## gaseous MgCp(SiH3)
PBE0-D3(BJ) results
Mg-C distance (centre to ligand): 2.316 Å
Mg-Si distance (centre to ligand): 2.556 Å
intrinsic atomic orbital charge on the central Mg: 1.44 e
Bader charge on the central Mg: 1.55 e

## gaseous MgEt(NH2), name: amido(ethyl)magnesium
ωB97X-D3(BJ) results
Mg-C distance (center to ligand): 2.091 Å
Mg-N distance: 1.897 Å
C-Mg-N angle: 180 degrees

## gaseous MgMeCl⁻, doublet, anion of: chloro(methyl)magnesium
ωB97X-D3(BJ) results
Mg-C distance: 2.141 Å
Mg-Cl distance: 2.324 Å
C-Mg-Cl angle: 119 degrees

## gaseous Mg(tBu)Cl⁺, doublet, cation of: (tert-butyl)chloromagnesium
ωB97X-D3(BJ) results
Mg-C distance (center to ligand): 2.202 Å
Mg-Cl distance: 2.127 Å
C-Mg-Cl angle: 175 degrees